First-principles data

compound & case & method & remark & result \\
\hline
CH$_3$CH$_2$OH* decomposition to CH$_3$CHOH* and H* on the (110) face of molybdenum carrying 2.3 acetylacetonate groups per square nanometer & 1.75 nm² cell, acac: acetylacetonate & rev-vdW-DF2 & the layer has a lower arrangement that the search missed & TS C···H distance (bond cleavage) 1.56 Å; abs(ν$_{imag}$) at the TS, rigid slab 1018 cm⁻¹; net Bader charge on the adsorbate in the activated complex -0.37 e; ΔE$_{ZPE}$‡ for the forward reaction -0.19 eV \\
reaction CH* → C* + H* on Al-terminated D023-ZrAl3(110) & - & rev-vdW-DF2 & the surface itself rearranges & TS C···H distance (bond cleavage) 1.59 Å; abs(ν$_{imag}$) at the TS, rigid slab 1069 cm⁻¹; net Bader charge on the adsorbate in the activated complex -2.50 e; ΔE$_{ZPE}$‡ for the forward reaction -0.13 eV \\
cyclo[C(CH$_2$)CHCHCHCH]* → cyclo[C(CH)CHCHCHCH]* + H* on Hf/N-terminated HfN(100) & - & rev-vdW-DF2 & - & TS C···H distance (bond cleavage) 1.93 Å; abs(ν$_{imag}$) at the TS, rigid slab 758 cm⁻¹; net Bader charge on the adsorbate in the activated complex -1.63 e; ΔE$_{ZPE}$‡ for the forward reaction -0.13 eV \\
splitting of chemisorbed CH$_3$C(CH$_3$)NC(CH$_3$)NCH(CH$_2$)CH$_2$ into adsorbed CH$_3$C(CH$_2$)NC(CH$_3$)NCH(CH$_2$)CH$_2$ and a hydrogen adatom on Al-terminated NiAl(100) & - & rev-vdW-DF2 & - & TS C···H distance (bond cleavage) 1.45 Å; abs(ν$_{imag}$) at the TS, rigid slab 961 cm⁻¹; net Bader charge on the adsorbate in the activated complex -2.92 e; ΔE$_{ZPE}$‡ for the forward reaction -0.17 eV \\
surface reaction cyclo[CH$_2$CH$_2$CH$_2$CH$_2$CHCH]* -> cyclo[CH$_2$CH$_2$CH$_2$CHCHCH]* + H* on the (131) face of C54 TiSi$_2$, Si/Ti-terminated, in the a < b < c setting & - & rev-vdW-DF2 & - & TS C···H distance (bond cleavage) 1.69 Å; abs(ν$_{imag}$) at the TS, rigid slab 702 cm⁻¹; net Bader charge on the adsorbate in the activated complex -1.03 e; ΔE$_{ZPE}$‡ for the forward reaction -0.15 eV \\
the reaction Sc(Me-amd)Cp2* → Sc(CH3NC(CH3)NCH2)Cp2* + H* on Sc/Si-terminated ScSi(010) (axes c < a < b) & Me-amd: N,N'-dimethylacetamidinate & rev-vdW-DF2 & further bonds break past the saddle & TS C···H distance (bond cleavage) 1.71 Å; abs(ν$_{imag}$) at the TS, rigid slab 973 cm⁻¹; net Bader charge on the adsorbate in the activated complex -1.53 e; ΔE$_{ZPE}$‡ for the forward reaction -0.19 eV \\
reaction cyclo[C(CH3)CH2CH2CHCH]* → MeCpH* + H* on Si-terminated HfSi(210) (axes b < c < a) & MeCpH: 1-methylcyclopentadiene & rev-vdW-DF2 & - & TS C···H distance (bond cleavage) 1.63 Å; abs(ν$_{imag}$) at the TS, rigid slab 677 cm⁻¹; net Bader charge on the adsorbate in the activated complex -0.59 e; ΔE$_{ZPE}$‡ for the forward reaction -0.16 eV \\
the reaction CH2CCH* → CHCCH* + H* on Mo/Si-terminated tetragonal MoSi2(110) & - & rev-vdW-DF2 & - & TS C···H distance (bond cleavage) 1.56 Å; abs(ν$_{imag}$) at the TS, rigid slab 814 cm⁻¹; net Bader charge on the adsorbate in the activated complex -2.39 e; ΔE$_{ZPE}$‡ for the forward reaction -0.14 eV \\
the reaction Rh(CH2CHCHCH2)(Cp)* + O* → Rh(CH2CHCCH2)(Cp)* + OH* on Rh(111) precovered with 10.2 O per nm² & 1.57 nm² cell & rev-vdW-DF2 & the barrier may be too high, as the path starts above the reactants' lowest state & TS C···H distance (bond cleavage) 1.45 Å; H-O bond length in the transition state (forming bond) 1.53 Å; abs(ν$_{imag}$) at the TS, rigid slab 554 cm⁻¹; net Bader charge on the adsorbate in the activated complex -0.15 e; ΔE$_{ZPE}$‡ for the forward reaction -0.11 eV \\
reaction Co(tmeda)Cl2* → Co(CH3N(CH2)CH2CH2N(CH3)CH3)Cl2* + H* on Si-terminated CoSi2(111) precovered with 6.1 Co per nm² & 1.49 nm² cell, tmeda: tetramethylethylenediamine & rev-vdW-DF2 & the barrier may be too high, as the path starts above the reactants' lowest state & TS C···H distance (bond cleavage) 1.55 Å; abs(ν$_{imag}$) at the TS, rigid slab 728 cm⁻¹; net Bader charge on the adsorbate in the activated complex -0.37 e; ΔE$_{ZPE}$‡ for the forward reaction -0.09 eV \\
the reaction HCHO* → HCO* + H* on Ir(100) & - & rev-vdW-DF2 & - & TS C···H distance (bond cleavage) 1.35 Å; abs(ν$_{imag}$) at the TS, rigid slab 261 cm⁻¹; net Bader charge on the adsorbate in the activated complex -0.54 e; ΔE$_{ZPE}$‡ for the forward reaction -0.04 eV \\
surface reaction CCHCH$_2$CHCCHCHC_ads → CCHCHCHCCHCHC_ads + H_ads on single-crystal Pt(111) & - & rev-vdW-DF2 & - & TS C···H distance (bond cleavage) 1.52 Å; abs(ν$_{imag}$) at the TS, rigid slab 1177 cm⁻¹; net Bader charge on the adsorbate in the activated complex -0.30 e; ΔE$_{ZPE}$‡ for the forward reaction -0.20 eV \\
reaction Cu(iPr-amd)* → Cu(CH3CH(CH2)NC(CH3)NCH(CH3)CH3)* + H* on Al-terminated θ-CuAl2(001) precovered with 2.7 CH3CH(CH2)CH3 per nm² & 1.83 nm² cell, iPr-amd: N,N'-diisopropylacetamidinate & rev-vdW-DF2 & the surface itself rearranges; counts from the reactant's rearranged layer; the search may have missed a lower arrangement of the layer & TS C···H distance (bond cleavage) 1.59 Å; abs(ν$_{imag}$) at the TS, rigid slab 1236 cm⁻¹; net Bader charge on the adsorbate in the activated complex -2.01 e; ΔE$_{ZPE}$‡ for the forward reaction -0.20 eV \\
the reaction Ni(CH2CHCH2)(Cp)* → Ni(cyclo[CCHCHCHCH])(CH2CHCH2)* + H* on Ni/Si-terminated NiSi(111) precovered with 3.5 CH3 per nm² & 1.16 nm² cell & rev-vdW-DF2 & the barrier may be far too high, as the path may not begin at the reactant's lowest pose; the layer rearranges into a higher form than its reference, and a lower one may exist & TS C···H distance (bond cleavage) 1.58 Å; abs(ν$_{imag}$) at the TS, rigid slab 773 cm⁻¹; net Bader charge on the adsorbate in the activated complex -1.39 e; ΔE$_{ZPE}$‡ for the forward reaction -0.20 eV \\
CH$_3$OH* → CH$_2$OH* + H* on Ru(0001) precovered with 5.9 CH$_3$/nm² & A = 1.02 nm² & rev-vdW-DF2 & - & TS C···H distance (bond cleavage) 1.44 Å; abs(ν$_{imag}$) at the TS, rigid slab 820 cm⁻¹; net Bader charge on the adsorbate in the activated complex -0.12 e; ΔE$_{ZPE}$‡ for the forward reaction -0.14 eV \\
reaction cyclo[CH2CH2CH2CHCHCH]* → chd* + H* on Si/Ti-terminated Ti5Si3(0001) & chd: 1,3-cyclohexadiene & rev-vdW-DF2 & the program warned about an electronic state & TS C···H distance (bond cleavage) 1.67 Å; abs(ν$_{imag}$) at the TS, rigid slab 826 cm⁻¹; net Bader charge on the adsorbate in the activated complex -1.12 e; ΔE$_{ZPE}$‡ for the forward reaction -0.16 eV \\